First-principles data

Calculations on rhombohedral SnSc2Te4 (space group #166) (constrained to the GeSc2Te4 lattice) with r2SCAN+rVV10 (remark: doubtful: the gap is so narrow that the bands may be inverted) yield a conduction-band effective mass of 0.84 m_0.

Calculations on cubic perovskite CsPbBr3 (-2.4% axial strain in the [110] direction) with PBEsol yield a conduction-band effective mass of 0.19 m_0.

With MACE-MPA-0 (machine-learned potential), we obtain for rhombohedral FeLa2BiO6 (space group #148) (-0.8% axial strain in the [1-100] direction) a V/N of 15 A^3/atom.

With LDA, we obtain for monoclinic Ti4AlSi3 (space group #6) (ε_biax = -0.8% in the (010) plane) a calculated band gap of 0.0 eV.